Computed values

Within rSCAN, γ-molybdenum monocarbide (P-6m2) is found to have a DOS near E_F (about ±0.4 eV) of 0.217 states/eV per atom.

Ba2MgZnN (P4/mmm) was studied in r2SCAN meta-GGA, where its DOS near E_F (about ±0.4 eV) equals 0.632 states/eV per atom.